## Zn3CdSe4 in P-43m, #215
r²SCAN results
formation energy: -0.81 eV per atom

## Hf3GeN in Cmcm, #63, (130) slab
r²SCAN results
remark: on (130), with the saddle 0.26 eV below the gas
barrier to splitting gaseous H2 in r2SCAN: 0.00 eV

## SnScBa in P4/nmm, #129
PBE results
largest atomic moment: 0.31 μB
magnetisation: 0.08 T
size of the spin polarisation at Fermi level: 28 %
lead of parallel spins over the best other order: 8 meV per magnetic atom

## Ru2YSiC in Cmcm, #63
r²SCAN results
volume: 14.9 Å³ per atom

## Nb2TeSe2O13 in C2, #5
HSE06+D3 results
density: 4.44 g/cm³
energy above competing phases: 50 meV/atom

## orthorhombic AlTmO3
r²SCAN results
formation energy: -3.70 eV per atom

## CaYGe3 in Immm
r²SCAN results
density: 5.10 g/cm³
cohesive energy: 4.24 eV/atom
states at Fermi level: 0.342 per eV per atom

## Mn2NaO4 in P2/m, #10
r2SCAN+U results
volume: 12.2 Å³ per atom

## Ir3Zn2B2 in P-4m2
r²SCAN results
formation energy: -0.24 eV per atom

## Li-doped (10^16 cm⁻³) CuBr alloyed with 30% CuI and grown at 350 °C with an anion share of 0.7
VASP (PBEsol with hybrid band edges) results
remark: a lower limit
log10 of the solubility per cm³: 21.50

## montroydite (HgO) in Pnma
r²SCAN results
density: 10.74 g/cm³
cohesive energy: 2.05 eV/atom
experimental value: density = 11.23 g/cm³ (orthorhombic), cohesive energy = 401.32 kJ/mol (enthalpy of atomisation at 298 K)

## tetragonal Na3SbS4
r2SCAN+rVV10 results
density: 2.92 g/cm³
energy above competing phases: -20 meV/atom
cohesive energy: 3.26 eV/atom

## RhLiO2 in I41/amd, #141
r2SCAN+rVV10 results
magnetic moment: 0.00 μB per atom

## BaCuTeF in P4/nmm
r²SCAN results
density: 6.27 g/cm³
energy above competing phases: -10 meV/atom
cohesive energy: 4.41 eV/atom

## Ba5Te2O11 in Immm, #71
r2SCAN+rVV10 results
calculated band gap: 2.80 eV

## L12 Pb3La, (221) slab
PBE results
work function: 3.47 eV